amorphous In-Ga-Zn-O (In:Ga:Zn = 1:3:2), In atom (bonded to 6 O; to 5 O without the defect; 2.89 Å from the defect) at interstitial H (charge +1; as a hydroxyl; nearest metals Ga at 2.5 Å, Ga at 2.6 Å, In at 2.9 Å, In at 3.3 Å and Zn at 3.5 Å) by r²SCAN (remark: such values missed their lab check, which had only other elements; a learned potential made the glass) -> quadrupole coupling C_Q of ¹¹⁵In -254 MHz, field-gradient asymmetry η 0.52
ZrSiO4 in I41/amd, N on O's site, charge 0, spin 1/2, about Cs symmetry, nucleus: O with 1 Si at 1.63 Å and 2 Zr at 2.13 to 2.29 Å, 2.83 Å from the atom with the most spin, mean of 2 alike by r2SCAN on HSE06 geometries (remark: the sign means little, as η is near 1) -> quadrupole coupling eQVzz/h of ¹⁷O -2.45 MHz
polar orthorhombic (Pca21) HfO2 with Ti on 6.25% of the cation sites, (111) film at +1% biaxial strain, one quasi-random Hf30Ti2O64 cell, uniform polarization reversal with the polar and spacer layers swapping roles by r2SCAN+rVV10 (remark: not checked against measurements) -> switching barrier 61.7 meV per formula unit, energy of the reversed state relative to the start, with the dopants left in place 0.0 meV per formula unit, spontaneous polarization (half the charge switched along c) 50.2 μC/cm², spontaneous polarization (normal to the film) 29.0 μC/cm²
ferroelectric orthorhombic HfO₂, C incorporated on the O sublattice (C_O), charge +1, spin 1/2, on the O site with 4 Hf at a mean 2.18 Å, about C1 symmetry, nucleus: O with 3 Hf at 2.04 to 2.15 Å, 2.72 Å from the atom with the most spin by HSE (remark: the electron may be partly the host's own) -> net p spin on the atom (in its PAW sphere) 0.024 electrons
gas-phase reaction ZnHI → Zn + HI by ωB97M(2)//PBE0-D3(BJ) (remark: not checked against measurements) -> reaction enthalpy at 298 K 137.1 kJ/mol
polar orthorhombic (Pca21) Hf0.5Zr0.5O2 with Er on 6.25% of the cation sites and compensating vacancies on 1.56% of the O sites, stress-free, one quasi-random Hf15Zr15Er2O63 cell, single domain, axis 1 the long one and 3 along the polarization as counted from fluorite by r2SCAN+rVV10 (remark: not checked against measurements) -> piezoelectric constant d33 -2.4 pm/V, piezoelectric constant d31 -1.6 pm/V, piezoelectric constant d32 -2.7 pm/V, piezoelectric constant d15 -2.1 pm/V, piezoelectric constant d24 7.5 pm/V, piezoelectric constant d33,f of a clamped film (along c) -3.74 pm/V
the reaction Ru(acac)3* → Ru(CH3C(O)CHC(CH2)O)(acac)2* + H* on Ru(0001), acac: acetylacetonate by harmonic transition-state theory on r2SCAN+rVV10//rev-vdW-DF2 (remark: the same calculation in rev-vdW-DF2 missed its lab check on barriers; close to its periodic image, so may depend on the cell's size) -> log10 of the backward rate constant in s⁻¹ (300 °C, per site at unit coverages) -7.7
α-cristobalite SiO₂(101) (4.9 single silanols per nm²) with adsorbed CF₃I, coverage 0.61 per nm², intact by RPBE-D3//r2SCAN+rVV10 (remark: the same calculation in r2SCAN+rVV10 missed its lab check) -> adsorption energy (negative if bound) -0.27 eV
reaction 2 RuCp2(g) + 6 SiH3Cl(g) → Ru2Si3(s) + 3 SiCl2(g) + 10 C2H2(g) + 9 H2(g) by ωB97M(2) with measured sublimation enthalpies and rev-vdW-DF2's formation energy of the solid (remark: the same calculation in ωB97M-V missed its lab check) -> reaction enthalpy at 298 K 21.21 eV
amorphous In-Ga-Zn oxide (In:Ga:Zn = 2:1:1), In atom (bonded to 5 O; 3.66 Å from the defect) at interstitial H (charge +1; as a hydroxyl; nearest metals Zn at 2.6 Å, In at 2.6 Å, In at 2.6 Å, Zn at 3.0 Å and Ga at 3.0 Å) by HSE06 on r2SCAN geometries (remark: such values missed their lab check, which had only other elements; a learned potential made the glass) -> quadrupole coupling C_Q of ¹¹⁵In 169 MHz
an O vacancy near the interface of amorphous Al2O3 on amorphous InGa3Zn2O8, 0.8 Å into the amorphous InGa3Zn2O8 from interface 2, total charge 0, reaction: the O vacancy + H2 → 2 H on its cations by r2SCAN+rVV10 (remark: one path at one site in one model; not checked against measurements) -> reverse barrier 1.36 eV
CuBr₂ in #12 by r2SCAN+rVV10//rev-vdW-DF2 (remark: not checked against measurements; has imaginary modes; open d shells are described poorly without a U) -> harmonic free energy of formation at 200 °C (from solid Cu and Br2 gas at 1 bar) -0.394 eV/atom, harmonic free energy of formation at 300 °C (from solid Cu and Br2 gas at 1 bar) -0.351 eV/atom, harmonic free energy of formation at 400 °C (from solid Cu and Br2 gas at 1 bar) -0.308 eV/atom
fourth intermediate in the aqueous cleavage of the Si-N bond of SiF3-N(SiH3)2 (a cluster model of silicon nitride) by HF with acetic acid, 3 further explicit waters, etchant at 1 mol/L, its parts already together, associative path; at this point: adduct by ωB97M-V/SMD//B3LYP-D4 -> Si-N Wiberg bond order (bond to the leaving group) 0.40, intrinsic atomic orbital charge on the central Si 1.95 e, intrinsic atomic orbital charge on the leaving N -1.09 e, Si-O Wiberg bond order (new bond) 0.55
uncovered (111) face of rhodium, F atom (bonded to Rh of the surface; one of 2 alike) of reacted SF6 (split into F3S (on Rh) and 3 × F (on Rh)), coverage 1.01 per nm² by r2SCAN+rVV10 (remark: other products may be lower) -> bond length F-Rh (to the surface) 2.08 Å, height above the adsorbate-free surface's top heavy atom 2.1 Å
monolayer puckered GeSe (free-standing) containing Zn_Ge by rev-vdW-DF2 (remark: a lower bound, as the guest's own compounds aren't counted; not checked against measurements) -> formation energy when neutral (Ge-rich, with Zn from hcp Zn) -0.34 eV, formation energy when neutral (Se-rich, with Zn from hcp Zn) -0.64 eV
V_O plus 2 N replacing 2 neighboring O, near the a-Al₂O₃/a-InGaZnO₄ heterointerface, 5.1 Å into the amorphous Al2O3 from interface 1 by HSE (remark: one site in one model; the glass itself may hold the carrier; the defect moves or rebonds away from this site; includes a wider rearrangement of the stack; this method missed its lab check) -> transition level above valence band of amorphous InGaZnO4 (+2/0) 2.19 eV